{"formula": "cubic copper", "sg": "Fm-3m", "case": "foreign Au atom on the (111) crystal face, unreconstructed, with the A step (close-packed, with a square microfacet), on the vicinal (557) surface with terraces 12.4 Å wide, one Au per 7.6 Å of step, with Au as an adatom on the terrace, in an fcc hollow", "xc": "DFT (PBEsol)", "remark": "converged only to about 0.04 eV", "ΔΦ relative to the clean surface [eV]": -0.12}